Calculated properties

Calculations on a (110) slab of zinc-blende aluminum arsenide [F$\bar{4}$3m] (10.1-Å-thick slab) with r²SCAN+rVV10 (remark: doubtful: it includes the strain energy of another functional's geometry) yield a surface energy γ of 0.98 J/m^2.
With DFT (LDA), we obtain for a (010) slab of NbMnP [Pnma] (7.1-Å-thick slab) (remark: doubtful: it includes the strain energy of another functional's geometry) a surface energy γ of 3.24 J/m^2.
Calculations on a (110) slab of CsCl-type nickel monoaluminide (8.2-Å-thick slab) with PET-OMat-S (machine-learned potential) yield a surface energy γ of 1.55 J/m^2.
With AM05, we obtain for Ag substituting for Cu in theta-Al2Cu [I4/mcm] (1 in 8) (remark: doubtful: it includes the strain energy of another functional's geometry) a substitution energy E$_{sub}$ of 0.77 eV.